PBEsol gives hexagonal rubidium gold iodide (RbAuI2) (space group P6_3/mmc) an average ε∞ of 2.678, a directionally averaged long-wavelength refractive index of 1.636 and a Δn (ne − no) of 0.350. MS2 predicts that cubic Zr4C3N (space group Pm-3m) has an electronic density of states near the Fermi level (within about 0.2 eV) of 0.193 states/eV per atom. PBEsol gives orthorhombic Mo-Cu compound MoCu3 (space group Pmmn) (constrained to the MoNi3 lattice) (remark: without LO-TO splitting) a top zone-centre optical mode of 311 1/cm. HSE06 gives orthorhombic strontium platinum oxide (SrPtO3) (space group Imma) (+2% biaxial strain parallel to (100), zero out-of-plane strain) (remark: without LO-TO splitting) a top zone-centre optical mode of 658 1/cm. PBEsol predicts that Mg2C3 (space group C2/m) (+2.4% uniaxial strain along [001]) has a frequency of the lowest Γ-point optical mode (negative values denote imaginary frequencies) of 228.9 1/cm. LDA predicts that cubic barium silver antimonide (Ba2AgSb) (space group Fm-3m) has a mean atomic volume of 32.9 Å3/atom. r2SCAN predicts that tetragonal Ti-Pd compound TiPd (space group P4/nmm) (remark: without LO-TO splitting) has a top zone-centre optical mode of 271 1/cm. PET-OMAD-S+D3(BJ) (machine-learned potential) gives tetragonal CdCN2 (space group I-42d) (remark: doubtful: it relaxed to a cell whose proportions differ from the given one's by over 8%) a frequency of the lowest Γ-point optical mode (negative values denote imaginary frequencies) of 24.97 1/cm. PET-OMAD-S (machine-learned potential) predicts that rhombohedral Mg2STe (space group R3m) has a frequency of the lowest Γ-point optical mode (negative values denote imaginary frequencies) of 28.48 1/cm. r2SCAN+D3(BJ)-ATM predicts that monoclinic AsBi3P2 (space group Cm) has a ΔEf of 0.10 eV atom⁻¹. evGW0@r2SCAN predicts that YAuSe2 (space group R-3m) has a calculated minimum direct band gap of 3.659 eV. r2SCAN+rVV10 gives Sr2HfS4 (space group I4/mmm) a strong-absorption edge at α = 10 × 10⁴ cm⁻¹ of 2.479 eV, a power reflection coefficient at 589 nm of 24.65 %, a refractive index at a wavelength of 589 nm of 2.967, an extinction coefficient κ (λ = 589 nm) of 0.119, a refractive index at a wavelength of 193 nm of 2.132 and an extinction coefficient κ (λ = 193 nm) of 1.367. PET-OMAD-S (machine-learned potential) gives rhombohedral Nb-Ru-Mo compound Nb3Ru2Mo2 (space group R-3m) a shear modulus (VRH average) of 75.20 GPa, a Hill-averaged Young's modulus of 203.2 GPa, a second-order elastic constant C11 of 332.8 GPa, a second-order elastic constant C12 of 176.6 GPa, a second-order elastic constant C13 of 178.2 GPa and a second-order elastic constant C33 of 313.6 GPa. PBE0 gives rhombohedral BaSrLaRuO6 (space group R3) (remark: not the ground state) a polycrystalline longitudinal elastic wave velocity vl of 5.587 km/s, a speed of sound (shear waves, polycrystal) of 2.747 km/s and a Debye temperature from elastic wave velocities of 371.4 K. EAM (force field) predicts that hexagonal Ti-Cu-Ag compound Ti2CuAg3 (space group P-6m2) has a frequency of the lowest Γ-point optical mode (negative values denote imaginary frequencies) of -40.09 1/cm. HSE06 predicts that La3As2S (space group Immm) has a frequency of the lowest Γ-point optical mode (negative values denote imaginary frequencies) of 94.93 1/cm. PBEsol predicts that rhombohedral sodium bismuth tantalum oxide (NaBi2TaO6) (space group R3) (biaxially strained by +3% in the (10-10) plane) has a static relative permittivity of 27.6. vdW-DF2 gives tetragonal Ru-Al compound RuAl2 (space group I4/mmm) a mean atomic volume of 14.9 Å3/atom. HSE06 predicts that orthorhombic FrTl2NbSe2S2 (space group Fmm2) (remark: doubtful: it includes the strain energy of another functional's geometry) has a FrTl2NbS4–FrTl2NbSe4 mixing energy (I-42m endmembers as reference) of -12.93 meV/atom. rev-vdW-DF2 gives hexagonal niobium selenide (NbSe2) (space group P6_3/mmc) (constrained to the CuSe2 lattice) an electronic density of states near the Fermi level (within about 0.2 eV) of 0.991 states/eV per atom. vdW-DF3-opt2 predicts that rhombohedral SiSTe (space group R-3m) (biaxially strained by +1.5% in the (0001) plane) has an electronic density of states near the Fermi level (within about 0.2 eV) of 0.377 states/eV per atom, an energy difference ΔE with respect to the unstrained lattice of 4.959 meV/atom and an avg. in-plane stress (+ = tension) of 2.266 GPa. r2SCAN predicts that orthorhombic Nb-Co-Mo compound NbCoMo4 (space group Cmm2) (biaxially strained by +2.4% in the (001) plane) (remark: without LO-TO splitting) has a top zone-centre optical mode of 270 1/cm. PBEsol predicts that tetragonal Sc-Pt-Zn compound Sc3Pt2Zn (space group P4/mmm) (remark: doubtful) has an electronic density of states near the Fermi level (within about 0.2 eV) of 0.553 states/eV per atom. PET-MAD-S 1.6 (machine-learned potential) predicts that monoclinic NaLiCa2AsP (space group Pm) has a ΔEf of -1.07 eV atom⁻¹. r2SCAN gives orthorhombic lanthanum zinc mercury silicide (La2ZnHg5Si2) (space group Amm2) a crystallographic density Dx of 10.22 g/cm³, a mean nearest-neighbour (NN) spacing of 2.714 Å, a unit cell dimension a of 6.378 Å, a b of 6.318 Å, a length of lattice vector c of 11.31 Å and an average distance between Zn and its 4 nearest neighbours of 2.609 Å. r2SCAN50 predicts that tetragonal InAl2BN4 (space group P-42m) has a calculated band gap of 6.25 eV. TPSSh gives orthorhombic Mg2In2IBr3Cl2 (space group Fmmm) a calculated band gap of 3.07 eV. MS-PBEl gives Sc2C (space group P-3m1) (-0.5% biaxial strain in the (0001) plane) an electronic density of states near the Fermi level (within about 0.2 eV) of 0.767 states/eV per atom, an average vF of 2.183 10⁵ m/s, an energy difference ΔE with respect to the unstrained lattice of 0.760 meV/atom and an avg. in-plane stress (+ = tension) of -1.128 GPa. HSE06 predicts that tetragonal Zn2SnSiP4 (space group I-4) has a ΔEf of -0.32 eV atom⁻¹. PBEsol predicts that cubic sodium barium strontium arsenide (Na4Ba3SrAs4) (space group P-43m) has a ΔEf of -0.83 eV atom⁻¹. SevenNet-0+D3(BJ) (machine-learned potential) gives orthorhombic LiSbS2 (space group Pnma) a shear modulus (VRH average) of 9.91 GPa, a Hill-averaged Young's modulus of 27.19 GPa, a νH of 0.372, a polycrystalline longitudinal elastic wave velocity vl of 3.586 km/s, a speed of sound (shear waves, polycrystal) of 1.619 km/s and a Debye temperature from elastic wave velocities of 196.5 K. PBEsol predicts that BeMn3Te4 (space group Cm) has a total magnetic moment per atom of 0.00 μ_B/atom.